Computed values

RPA+ on r2SCAN's orbitals predicts that phosphorus diffusing interstitially in ordered Si0.5Ge0.5 (ordered zinc-blende, singly positive) has an Em (3D) of 0.46 eV.
HSE06 gives palladium diffusing interstitially in BN (F-43m) (zinc-blende, net charge 0) an Em (3D) of 2.32 eV.
HSE06 gives K migration by the interstitial mechanism in SiC (P63mc) (4H, charge +1) (remark: r2SCAN's barrier changed by -0.42 eV from the smaller supercell to the larger, so it may not be converged in the cell's size; At the highest saddle the closed shell isn't the lowest electronic state) an energy barrier for migration within the (0 0 1) plane of 2.12 eV.
r2SCAN gives vacancy-mediated hafnium self-diffusion in HfO2 (polar orthorhombic, net charge -4) (remark: In 96 sites r2SCAN's value is 4.78 eV, so it may not be converged with the cell's size; not checked against measurements) a single-hop diffusion barrier at the second-shortest hop distance of 3.47 Å of 4.55 eV.
r2SCAN on a learned potential's paths gives vacancy-mediated silicon self-diffusion in ordered TiGe0.5Si1.5 (C2221) (path: the easiest) a migration energy of 0.57 eV.
r2SCAN on a learned potential's paths gives vacancy-mediated oxygen self-diffusion in wurtzite BeO (ion charge: -2, path: the easiest) a migration energy of 2.29 eV.
CCSD(T) embedded in RPA+ gives vacancy-mediated oxygen self-diffusion in Al2O3 (corundum, doubly positive) (remark: not checked against measurements) a single-hop diffusion barrier at the second-shortest hop distance of 2.62 Å of 1.96 eV.
r2SCAN gives gallium-vacancy-assisted migration of gallium-site boron in GaN (triply negative) (remark: this method missed its lab check) an Em (3D) of 2.06 eV.